Computed values

When IrCuAl2 (Cmme) (element: Cu) is calculated with r2SCAN, the principal component of the electric field gradient at the copper nucleus is -1.62 10²¹ V/m², the EFG asymmetry parameter η at Cu is 0.97, the magnitude of the electric quadrupole coupling constant of the ⁶³Cu nucleus is 8.62 MHz and the ⁶³Cu NQR frequency is 4.94 MHz.